crystal & system & method & largest F-S-F angle [degrees] \\
\hline
gaseous SF5Cl⁺ & doublet, cation of: chloropentafluorosulfur & ωB97X-D3(BJ) & 165 \\
gaseous SF3Br⁺ & doublet, cation of: bromotrifluorosulfur & ωB97X-D3(BJ) & 100 \\